FeRu2Al intermetallic (space group R-3m); DFT-HSE06; density of states within about 0.4 eV of the Fermi energy: 0.411 states/eV per atom; maximum zone-centre phonon frequency ω_max of the modelled cell: 344.2 1/cm; maximum local spin moment: 3.507 μ_B
indium selenide (In3Se2) (space group C2/m); DFT-PBEsol; density of states within about 0.4 eV of the Fermi energy: 0.300 states/eV per atom
VRh intermetallic (space group Cmcm); LDA (VWN); density of states within about 0.4 eV of the Fermi energy: 0.991 states/eV per atom
Hf4GaPbAs6 (space group I-42m); rev-vdW-DF2; density of states within about 0.4 eV of the Fermi energy: 0.421 states/eV per atom